trigonal TiWNi₂Zn₂ (space group P-3m1, No. 164)
functional: HSE06
bulk modulus: 181 GPa